Calculated properties

Calculations on the (110) surface of HfNiGe [F-43m] (6.1 Å film) with PBEsol yield a workfunction of 4.24 eV.

Calculations on the (110) facet of Fe2GeSi [P4/mmm, tetragonal] (thickness t = 9.9 Å) with LDA yield a workfunction of 5.05 eV.

Calculations on the (100) surface of HfCuGe2 [P4/nmm] (7.5 Å film) with PBEsol yield a workfunction of 4.46 eV.

Calculations on the (10-10) surface of HfPt2O6 [P-31m] (13.5 Å film) with vdW-DF3-opt2 yield a workfunction of 6.04 eV.

Calculations on the (10-10) facet of Ca4RhAg3 [R-3m, rhombohedral] (thickness t = 7.3 Å) with LDA yield a workfunction of 2.52 eV.

Calculations on the (010) facet of ZrGe [Cmcm, orthorhombic] (thickness t = 20.1 Å) with HSEsol+SOC yield a workfunction of 3.43 eV.

Calculations on the (010) facet of Ba2SrIn2As4 [C2/m, monoclinic] (thickness t = 8.7 Å) with PBEsol yield a workfunction of 3.14 eV.

Calculations on the (10-11) facet of Ba2Sr7 [P-3m1, trigonal] (thickness t = 10.5 Å) with r²SCAN+D3(BJ)+SOC yield a workfunction of 2.47 eV.

With HSEsol, we obtain for the (001) facet of Ti6C2O [P42/mnm, tetragonal] (thickness t = 4.6 Å) a workfunction of 3.63 eV.

Calculations on the (110) facet of Ti2CrIr [Fm-3m, cubic] (thickness t = 4.3 Å) with PBEsol yield a workfunction of 4.36 eV.

Calculations on the (100) facet of La3GeN [P4/mbm, tetragonal] (thickness t = 7.0 Å) with r²SCAN-L yield a workfunction of 2.53 eV.

Calculations on the (001) surface of Au5Ag2In3 [C2/c] (5.2 Å film) with HISS yield a workfunction of 4.30 eV.